crystal; symmetry; system; method; remark; result; lab value
ordered In0.2Ga0.8N; R3m; +3% biaxial strain in (0001), no Poisson relaxation; DFT-PBEsol; -; "hole effective mass mh* harmonically averaged over directions 0.277 m_e; E(ε) − E(0) 25.82 meV atom⁻¹; direction-averaged in-plane stress σip (positive for tension) 10.40 GPa"; -
Ga3AlN4; Pmc21; +3% uniaxial strain along [100]; GFN1-xTB (tight binding); -; cell volume per atom 13.0 Å³ per atom; -
Ni3Fe; R-3m; +3% biaxial strain in the (0001) plane; EAM (force field); -; "E(ε) − E(0) 19.41 meV atom⁻¹; direction-averaged in-plane stress σip (positive for tension) 8.508 GPa"; -
Sb2CS; R3m; -; DFT-PBEsol; -; "density ρ 5.912 g/cm3; average nearest-neighbour interatomic distance 2.320 Å; unit cell dimension a 3.470 Å; length of lattice vector c 23.24 Å; mean first-shell distance at the Sb site 2.244 Å"; -
ordered In0.75Ga0.25Se0.75S0.25; -; 2D sheet; DFT-PBEsol; -; VBM depth below vacuum 6.06 eV; -
ordered Sn0.5Ge0.5Se1.25S0.75; -; 2D sheet, -1.2% in-plane biaxial strain; GLLB-SC; -; hole effective mass mh* harmonically averaged over directions 0.376 m_e; -
NbFeO3F2; Cmcm; -; DFT-r2SCAN; -; magnetic moment per atom 0.00 μ_B/atom; -
AlCaNaAs2; Pmmm; -; PET-OMat-S (machine-learned potential); doubtful: it relaxed to a cell whose proportions differ from the given one's by over 8%; ΔEf -0.14 eV atom⁻¹; -
Al2Nb3ZrC2; P3m1; P = 1.5 GPa; DFT-r2SCAN; -; "unit cell dimension a 3.138 Å; length of lattice vector c 14.08 Å; density ρ 6.193 g/cm3; average nearest-neighbour interatomic distance 2.365 Å; minimum distance from Al to its nearest neighbors 2.857 Å; longest Al bond length in the first coordination shell 3.138 Å"; -
boron nitride; P-6m2; -; DFT (LDA); -; bulk modulus B 150 GPa; BN (cubic, F-43m): bulk modulus = 387 GPa
PbAlLa; I4_1md; -; DFT-r2SCAN; -; near-Fermi-level density of states (DOS, window half-width ≈ 0.2 eV) 0.346 states/eV per atom; -
Cu5AuCl6; P3m1; -; DFT (LDA); -; theoretical energy band gap 0.37 eV; -
Ti4LaSr2NaO12; P-42m; under biaxial strain of -1.6% in the (001) plane; r2SCAN+D3(BJ); -; "E(ε) − E(0) 6.467 meV atom⁻¹; direction-averaged in-plane stress σip (positive for tension) -5.659 GPa"; -
ordered Hf0.25Zr0.5Ti0.25O2; Cmm2; -4.5% biaxial strain in (001), no Poisson relaxation; DFT-r2SCAN; -; "average nearest-neighbour interatomic distance 1.955 Å; minimum distance from O to its nearest neighbors 1.902 Å; longest O bond length in the first coordination shell 2.080 Å"; -
Al3As2Sb; P3m1; +1% biaxial strain in (0001), no Poisson relaxation; r2SCAN+D3(BJ); -; "hole effective mass mh* harmonically averaged over directions 0.302 m_e; E(ε) − E(0) 2.517 meV atom⁻¹; direction-averaged in-plane stress σip (positive for tension) 1.650 GPa"; -
MgHgSeTe; R3m; -; PET-OMat-S (machine-learned potential); -; bulk modulus B 38 GPa; -
V3KGe2O9; P6_3/mmc; -; DFT-r2SCAN; -; maximum atom-resolved spin moment 1.850 μB; -
ordered GaTe0.5Se0.25S0.25; P3m1; under biaxial strain of +1.2% in the (0001) plane; PBE+D3(BJ); -; (0001) out-of-plane strain -1.005 %; -
BiFe; Cmcm; -; DFT (LDA); not the ground state; "near-Fermi-level density of states (DOS, window half-width ≈ 0.4 eV) 1.443 states/eV per atom; maximum atom-resolved spin moment 2.079 μB"; -
lithium niobite; P3m1; -; SevenNet-l3i5 (machine-learned potential); -; ΔEf -2.12 eV atom⁻¹; -
ordered Ga0.5Al0.5P0.75As0.25; Pm; +3.6% [100] uniaxial strain; DFT-PBEsol; -; "longest Ga bond length in the first coordination shell 2.470 Å; ⟨ε⊥⟩ -0.838 %"; -
Eu2IrRhGe2; Pmc21; -; PBE+U; -; magnetic moment per atom 2.37 μ_B/atom; -
ordered Zr0.25Ti0.75Si0.75Ge0.25; Pm; -; DFT-PBE; -; near-Fermi-level density of states (DOS, window half-width ≈ 0.2 eV) 0.307 states/eV per atom; -
ordered BaZr0.5Ti0.5O3; P4mm; -; DFT-PBE; doubtful; length of lattice vector c 8.243 Å; -